tungsten hafnium vanadium sulfide (W2HfVS8) [Pma2], 2 + 2 superlattice / PBEsol+DMFT / max. long-lived d moment (PM state): 0.315 μ_B / maximum instantaneous local moment of a d shell: 1.810 μ_B / quasiparticle mass enhancement: 1.112
Zn3Ir3Co2 [Pmmn], 2 + 2 superlattice / PBEsol (remark: doubtful) / average distance between Zn and its 12 nearest neighbours: 2.637 Å
TiCo2Rh intermetallic [P4/mmm] / HSE06 / theoretical E_g: 0.00 eV
InAlGa2PAs3 [Pm], 3 + 3 superlattice / MACE-MPA-0 (machine-learned potential) / atomic volume: 24.3 Å³ per atom
Mn2CoAl [F-43m] / PBEsol (remark: doubtful) / atomic volume: 11.2 Å³ per atom
silver gallium selenide (AgGaSe2) [P-4m2] / HSE06 / formation energy: -0.55 eV/atom [experiment: AgGaSe2 (I-42d): formation enthalpy = -239.4 kJ/mol, or -0.6203 eV/atom (298 K, EMF)]
Sr2Rh intermetallic [Fm-3m] / r2SCAN / atomic volume: 32.4 Å³ per atom
CuCNSe [P63mc] / r2SCAN-L / electron effective mass m*: 0.55 m0
FePd5 intermetallic [Cmmm] / EAM (force field) / bulk elastic modulus: 198 GPa
MnCaSbH [P4/nmm] / OFR2 (remark: not the ground state) / net magnetic moment μ: 0.56 μ_B/atom
MgTaPt2 intermetallic [P4/mmm] / r2SCAN / formation energy: -0.80 eV/atom
lanthanum zinc aluminum germanide (LaZnAl2Ge) [I4mm] / MS1 / electronic DOS in a window of about ±0.4 eV centered on the Fermi energy: 0.436 states/eV per atom
Ag4Si2TeSSe4 [Cm], 1 + 1 superlattice / PBEsol / atomic volume: 24.0 Å³ per atom
TaNi2Al [Fm-3m] / PET-OMat-S (machine-learned potential) / atomic volume: 13.3 Å³ per atom
ScSF [P4/nmm] / TASK / hole conductivity effective mass (directional harmonic mean): 0.539 m0
C14 Co3Nb2Si / OFR2 (remark: doubtful: it includes the strain energy of another functional's geometry) / formation energy: -0.47 eV/atom
Ta4W2TiAl [P4/mmm], 2 + 2 superlattice / HSE06 / theoretical E_g: 0.00 eV
BaCaZrPbO6 [C2/m], 2 + 2 superlattice / HSE06 / average distance between Ba and its 12 nearest neighbours: 2.980 Å / average distance between Ca and its 12 nearest neighbours: 2.912 Å
Au2Ni2ZrHfSi4 [P-4m2], 2 + 2 superlattice / HSE06 / electronic DOS in a window of about ±0.4 eV centered on the Fermi energy: 0.266 states/eV per atom
ordered TaAs0.5P0.5 [Imm2], 1 + 1 superlattice / LDA / electronic DOS in a window of about ±0.4 eV centered on the Fermi energy: 0.207 states/eV per atom
BaPdAgBiSb [Pma2], 2 + 2 superlattice / PBEsol / atomic volume: 25.8 Å³ per atom
calcium tin selenide (CaSn2Se3) [P-3m1] / RPA@r2SCAN / formation energy: -1.00 eV/atom
MnCu intermetallic [Pmmm], 1 + 1 superlattice / PET-OMat-S (machine-learned potential) / atomic volume: 11.7 Å³ per atom
half-Heusler PtTmSb / PBEsol+SOC / net magnetic moment μ: 0.47 μ_B/atom
PtNiYB2C [Cmmm], 2 + 2 superlattice / PBEsol / theoretical E_g: 0.00 eV
HfZrNb4N2 [P21/m], 2 + 2 superlattice / PET-OMAD-S (machine-learned potential) / atomic volume: 14.8 Å³ per atom
ZnPbBi2 [P4/mmm] / PET-OMat-S (machine-learned potential) / atomic volume: 28.5 Å³ per atom
MgAl2S4 [I-4] / HSE06 / D_calc: 2.213 g/cm^3 / ⟨d_NN⟩: 2.283 Å / unit-cell parameter a: 5.527 Å / length of lattice vector c: 10.15 Å / average distance between S and its 3 nearest neighbours: 2.324 Å
ordered Ag2In0.5Ga0.5 [Amm2], 1 + 1 superlattice / PBEsol / formation energy: -0.05 eV/atom
tetragonal zirconia / r2SCAN (remark: doubtful) / hole conductivity effective mass (directional harmonic mean): 1.519 m0
cubic antiperovskite SnBa3O / PBEsol+D3 / formation energy: -1.50 eV/atom
CsSnClBr2 [Amm2] / PBEsol / formation energy: -1.40 eV/atom